Calculated properties

hydroxylated (-111) surface of monoclinic HfO2 (2.3 terminal OH/nm², 2.3 bridging OH/nm², 2.3 H2O/nm²), N atom (in C2H7N, which has no bond to the surface; bonded to H and 2 C; accepting an H bond from O, donating an H bond to O) of reacted Hf(NMe2)4 (split into C6H19HfN3 (with H from the slab, on Hf and O) and C2H7N (with H from the slab, with no bond to the surface)), surface coverage 0.76 nm⁻² / HSE06 ΔSCF on r2SCAN+rVV10 geometries (remark: its lab check passed, but had no case like this; other products may be lower) / N 1s binding energy (referenced to the vacuum level of the adsorbate-free surface, calibrated to one measured line): 404.90 eV
bare β-Si3N4(0001), N atom (in C10H29N5Ta; bonded to 2 C and Ta, and to Si of the surface; N-C 1.50 to 1.51 Å, N-Ta 2.25 Å, N-surface Si 1.84 Å) of reacted Ta(NMe2)5 (split into C8H23N4Ta (on N and Si), H (on N) and C2H6N (on Si)), coverage 0.67 per nm² / r2SCAN ΔSCF on r2SCAN+rVV10 geometries (remark: its lab check passed, but had no case like this; the surface is metastable, as it has a lower form; other products may be lower) / N 1s binding energy (referenced to the vacuum level of the adsorbate-free surface, calibrated to one measured line): 405.13 eV / ΔBE(N 1s) vs. the substrate peak: 2.49 eV / N 1s BE shift from the substrate line (initial-state part only): 2.51 eV / final-state (screening) contribution to the N 1s binding energy shift from the substrate line: -0.02 eV